Computed values

r2SCAN gives PdPtZnGa (F-43m) an interband contribution to ε2 at 3 eV of 6.1 and an interband contribution to ε2 at 5 eV of 5.9.
r2SCAN gives In4La3Sc (#123) a hyperbolic window width of 0.00 eV and a ⟨ε2^inter⟩ (800–2500 nm) of 40.
r2SCAN predicts that Ru2VGa (P4/mmm) has a real part of the relative permittivity at 633 nm of 27 and an imaginary part of the dielectric function at 633 nm of 37.
r2SCAN predicts that AlGa8In2 (#123) has a 400–700 nm absorption cross section per volume of a sphere in water in the small-particle limit of 4.7 μm²/μm³ and a 700–1350 nm absorption cross section per volume of a sphere in water in the small-particle limit of 1.2 μm²/μm³.
r2SCAN predicts that La2Pd4RhSb3 (#115) has a mean atomic volume of 22 Å3/atom.
HSE06 predicts that In4MgS7 (#164) has a calculated minimum vertical gap between the valence and conduction bands of 2.09 eV and a calculated band gap including spin-orbit coupling of 1.68 eV.
r2SCAN+U+rVV10 gives BaBr4Mn (#141) an electron band mass of 1.60 mₑ.
r2SCAN gives AlCuGaO4 (#91) a dE_g/dP of -7.5 meV/GPa, a calculated volumetric deformation potential of the energy gap of 1.54 eV, a calculated derivative of the smallest direct gap with respect to ln V of 1.43 eV, a logarithmic volume derivative of the magnetic moment of 0.08 and a bulk modulus (K) of 204 GPa.
r2SCAN gives AgIn6Sn (#2) a principal component of the electric field gradient at the silver site of -2.79 ×10²¹ V/m², an asymmetry parameter of the electric field gradient at Ag of 0.71, a principal component of the electric field gradient at the tin site of 12.1 ×10²¹ V/m² and an asymmetry parameter of the electric field gradient at Sn of 0.28.
r2SCAN gives B2Ir2Zn (#139) a modulus of rigidity (G) of 123 GPa, a tensile modulus of 317 GPa, a Poisson's ratio ν of 0.29, a density ρ of 14.1 g/cc, a bulk modulus (K) of 247 GPa and a universal anisotropic index of 0.25.
r2SCAN predicts that Y2CrPt3Si4 (P-4m2) has a Si 3p electron count per atom (filled states) of 3.0 and a Si 3p-band center vs. EF (occupied states) of -4.06 eV.
r2SCAN gives Pd8W (#139) a nearest-neighbour Pd–Pd distance of 2.67 Å and a W–Pd nearest-neighbor distance of 2.70 Å.
r2SCAN gives Pr3Rh4Sn13 (Pm-3n) (remark: metallic, and in good metals electrons carry most of the heat) a Pugh's ratio B/G of 1.83, a P-wave velocity VP of 4.33 km s⁻¹, a shear-wave speed cs of 2.44 km s⁻¹, a Debye-averaged speed of sound of 2.71 km s⁻¹, a Debye characteristic temperature of 282 K and a minimum lattice contribution to the thermal conductivity of 0.63 W m⁻¹ K⁻¹.
r2SCAN gives AgTiO3 (P-1) a largest spin magnetic moment in an atom-centered sphere of 0.27 μB.
r2SCAN predicts that O5RhSr2 (#62) has a total magnetic moment per atom of 0.0 μB per atom.
r2SCAN+U+rVV10 gives Cl8Cr3Li (#166) a Drude plasma energy ħΩ_p of 0.82 eV, a root mean square (RMS) electron velocity on the Fermi surface of 0.78 ×10⁵ m/s, a figure of merit ρ0λ of 61.4 ×10⁻¹⁶ Ω m², a lowest plasma frequency ωp of 0.50 eV, a max. plasma freq. of 0.94 eV and a resistivity–mean free path product along the best axis of 47.5 ×10⁻¹⁶ Ω m².